Calculated properties

Within HSE06, an Y dopant on an Al site in AlN (charge +1, spin 1/2, about Cs symmetry, nucleus: Al with 4 N at 1.85 to 1.96 Å, 1.96 Å from the atom with the most spin) (remark: the isotropic part lacks core polarization) is found to have a principal ²⁷Al hyperfine value (smallest in size) of -18.5 MHz, a principal ²⁷Al hyperfine value (middle in size) of -21.0 MHz and a principal ²⁷Al hyperfine value (largest in size) of -21.6 MHz.

Within HSE06, C on Al's site next to Mg on Al's site in alpha-Al2O3 (R-3c) (charge -1, spin 1/2, about C1 symmetry, nucleus: Al with 6 O at 1.83 to 2.08 Å, 3.14 Å from the atom with the most spin) (remark: the isotropic part lacks core polarization) is found to have a principal ²⁷Al hyperfine value (smallest in size) of 12.9 MHz, a principal ²⁷Al hyperfine value (middle in size) of 13.1 MHz and a principal ²⁷Al hyperfine value (largest in size) of 17.3 MHz.